{"formula": "1T-HfS2", "sg": "P-3m1", "case": "Er on Hf's site, with the pure elements as reservoirs", "xc": "hybrid DFT (HSE06)", "remark": "a hybrid suits this metal reservoir poorly; the guest's 4f shell is frozen; not checked against measurements", "formation energy with Fermi level in mid gap [eV]": 0.12, "most stable charge with Fermi level in mid gap [e]": -1, "formation energy with Fermi level at valence band top (charge -1) [eV]": 1.05}
{"formula": "clean Co(0001)", "case": "N atom (bonded to C and N, and to Co of the surface) of intact adsorbed 1,2,4-triazole, 1.19 nm⁻² coverage", "xc": "r²SCAN ΔSCF on r²SCAN+rVV10 geometries", "remark": "its lab check passed, but had no case like this", "core-level N 1s binding energy (from the Fermi level, calibrated to one measured line) [eV]": 400.16}
{"formula": "RuTi", "sg": "Pm-3m", "case": "Os in solid solution, chemical-potential range limited by precipitation of the pure elements or by vacancies forming spontaneously, without other compounds as competing phases", "xc": "optB86b-vdW on r²SCAN geometries", "remark": "the same calculation in r2SCAN missed its lab check; may not be converged with the cell's size; this route is in doubt", "equilibrium activation energy of diffusion by Ti vacancies, from its most stable site (Ru-rich) [eV]": 5.88, "equilibrium activation energy of diffusion by Ti vacancies, from its most stable site (Ti-rich) [eV]": 10.47}
{"formula": "bilayer of H-WSeTe (Se-W-Te from the bottom) with its upper layer shifted 1/6 of the cell's long diagonal from AbA AcA stacking", "case": "sites lettered from the bottom, anions in capitals, AbA BaB is at 1/3", "xc": "r²SCAN+rVV10", "remark": "not checked against measurements", "energy relative to AbA BaB stacking [meV per unit cell]": 52.88, "interlayer spacing between the facing atomic planes [Å]": 3.763, "electrostatic potential step (vacuum above minus below) [mV]": 1406.2}